| crystal | case | method | remark | quadrupole coupling C_Q of ¹⁷O [MHz] |
|---|---|---|---|---|
| a-GaZnO (Ga:Zn = 1:5) | O atom (bonded to 1 Ga and 2 Zn; 3.81 Å from the defect) at interstitial H (charge -1; as H on metal; nearest metals Zn at 1.6 Å, Zn at 1.8 Å, Zn at 3.1 Å, Zn at 3.2 Å and Ga at 3.3 Å) | HSE06 on r2SCAN geometries | such values missed their lab check; a learned potential made the glass; usually not the lowest form at this charge | 5.06 |